First-principles data

With DFT-PBEsol, we obtain for ordered TiPtSi0.5Ge0.5 (P-4m2) (under uniaxial strain of -3.6% in the [100] direction) a volume of 16.7 Å³/atom.
With PBE+U, we obtain for CaNiF5 (C2/c) a formation energy of -2.93 eV/atom.
Calculations on WMoN3F3 (Cm) (+1.2% biaxial strain in the (100) plane) with DFT-PBEsol yield a volume of 15.7 Å³/atom.
Calculations on rock salt tantalum(III) nitride with DFT-PBEsol yield a density of states within about 0.2 eV of the Fermi level of 0.424 states/eV per atom.